Calculated properties

crystal, symmetry, case, method, cell volume per atom [Å³/atom]
MgHfPtZn, F-43m, under biaxial strain of -0.75% in the (001) plane, HSE06, 16.9